Within PBEsol, neutral antisite In on the Al sublattice in ordered TiPdAuIn0.5Al0.5 [P-4m2, no. 115] (32-atom cell, from the pure elements) is found to have a formation energy of 0.63 eV.
Within vdW-DF3-opt2, the (001) facet of MgIn2 [C2/c, no. 15] (13.7 Å film) is found to have a density of states within about 0.2 eV of the Fermi level of 0.416 states/eV per atom.
Within PET-MAD-S 1.6 (machine-learned potential), the (10-10) facet of La3AuGa3Ge2 [P-62m, no. 189] (18.9 Å film) is found to have a surface energy of 0.83 J/m².
N replacing O (4-fold site) in mercury tungstate [C2/c, no. 15] (1 in 16) was studied in r2SCAN, where its substitution energy equals 4.25 eV.
Ti replacing In in ordered In0.5Ga0.5P0.25As0.75 [Amm2, no. 38] (1 in 8) was studied in r2SCAN, where its lattice constant a equals 4.074 Å, its lattice constant b equals 8.207 Å, its lattice constant c equals 11.80 Å, its mean distance from the doped site to its 4 nearest neighbours equals 2.512 Å and its change in volume per atom equals -0.774 %.
Within vdW-DF-cx, the (001) facet of SrRuPb2O6 [P2_1/c, no. 14] (4.1 Å film) is found to have an ionization potential of 4.01 eV.
P replacing O in niobium monoxide [Pm-3m, no. 221] (16.7% P) was studied in PBEsol, where its density of states within about 0.4 eV of the Fermi level equals 0.383 states/eV per atom.
Ni6Cu5Al [Immm, no. 71] was studied in r2SCAN, where its density of states within about 0.4 eV of the Fermi level equals 1.009 states/eV per atom.